DFT results

Within rev-vdW-DF2 with HSE06 band edges, Ga-site Pb in beta-gallium(III) oxide [No. 12] (on the 4i site with 6 O neighbours at a mean 2.00 Å, with the pure elements as reservoirs) (remark: not checked against measurements) is found to have a defect formation energy E^f for a mid-gap Fermi level of 3.15 eV and an energetically most favorable charge state, Fermi level halfway between VBM and CBM of 1 e.

Interstitial Mo in zincblende aluminum antimonide was studied in DD-RSH-CAM, where its nearest-neighbour Mo–Al distance, charge state +2 equals 2.68 angstrom and its nearest-neighbour Mo–Al distance, charge state +1 equals 2.63 angstrom.

Within harmonic transition-state theory on rev-vdW-DF2, SiCl2F2* dissociation into SiClF2* and Cl* on the Si-terminated C49-TiSi2(021) surface (a < c < b) (remark: this method missed its lab check on barriers; the saddle is mainly another motion than the bond's breaking) is found to have a log10 k_fwd (s⁻¹) at 200 °C of 6.9, a log10 k_fwd (s⁻¹) at 300 °C of 7.8, a log10 k_fwd (s⁻¹) at 400 °C of 8.4, a log10 of the backward rate constant in site⁻¹ s⁻¹ at 300 °C and unit coverages of -1.6 and a reactive sticking coefficient at 300 °C (log10) of -6.1.

Within DLPNO-CCSD(T)/CBS//B3LYP-D4 plus ωB97M-V/SMD solvation, the aqueous cleavage of the Si-H bond of SiH(SiH3)2-H (a cluster model of silicon) by F⁻ with NH4⁺ (3 further explicit waters, etchant at 1 mol/L, its parts already together, associative path) (remark: this method missed its lab check) is found to have a Gibbs free energy of the reactant complex relative to the separated reactants at 25 °C of 29.6 kJ/mol, a ΔG_TS1 relative to the sum of the isolated reactants (Si–F bond making, T = 25 °C) of 81.1 kJ/mol, a ΔG(INT) vs. separated reactants (adduct, 25 °C) of 72.9 kJ/mol, a ΔG(TS2, Si–H cleavage + H transfer) vs. separated reactants at 25 °C of 108.0 kJ/mol and a product-complex free energy at 25 °C, referenced to the free reactants of 6.1 kJ/mol.

the reactant complex of the gas-phase reaction HfCpCl3 + Si(OH)(NH2)3 → Hf(OSi(NH2)3)Cl3 + CpH (singlet; second reactant: a molecular model of a silanol on nitride; surface modeled: silicon nitride) was studied in ωB97X-D3(BJ), where its ΔS with respect to the free reactants at 298 K and 1 bar equals -220.3 J/(mol K), its hafnium–nitrogen interatomic distance for the additional bond joining the reactants equals 2.37 angstrom, its Hf-N Mayer bond order (extra bond between the reactants) equals 0.42 and its Hirshfeld group charge Q of the atoms originating from the first reactant equals -0.33 e.

Within transition-state theory on rev-vdW-DF2//r2SCAN+rVV10, the ligand transfer F* + BCl3 → Cl* + BFCl2, which hands Cl to a top Hf atom (originally bonded to 5 F and 1 O) on amorphous HfO2 with 6.7 F per nm² (1.19 nm² cell) (remark: r2SCAN+rVV10 missed its lab check on barriers; a higher saddle may lie on the way; a lower path may exist; much of the barrier may be the way back from a partly reacted state; one patch of a glass that a learned potential made; the barrier may be largely the molecule's release from another site; the surface is metastable, as it has a lower form) is found to have a log10 of the rate per empty site in s⁻¹ for gas-phase reactant at 1 Torr crossing the barrier at 150 °C of 0.6, a log10 of the rate per empty site in s⁻¹ for gas-phase reactant at 1 Torr crossing the barrier at 250 °C of 0.7, a log10 of the rate per empty site in s⁻¹ for gas-phase reactant at 1 Torr crossing the barrier at 350 °C of 0.9, a log10 of the unimolecular rate constant in s⁻¹ at 150 °C, adsorbed state to transition state of 1.3, a log10 of the unimolecular rate constant in s⁻¹ at 250 °C, adsorbed state to transition state of 3.7 and a log10 of the unimolecular rate constant in s⁻¹ at 350 °C, adsorbed state to transition state of 5.3.

Within HSE06-D3//r2SCAN+rVV10, Si(OEt)4 adsorbed on bare amorphous InGaZnO4 (coverage 0.86 per nm², reacted: split into SiC6H15O3 (on O and Zn) and C2H5O (on Zn), 1 Si-O bond opened) (remark: not checked against measurements; one small patch, and a learned potential made the glass; other products may be lower) is found to have an energy of reactive adsorption from the gas phase, negative for exothermic adsorption of -3.16 eV.

Interstitial H in cristobalite-like GeSe2 [I-42d] was studied in r2SCAN+rVV10 with HSE06 band edges (remark: not checked against measurements), where its trap level Et − Ev (−1/+1) equals 1.45 eV and its trap depth Ec − Et (−1/+1) equals 0.92 eV.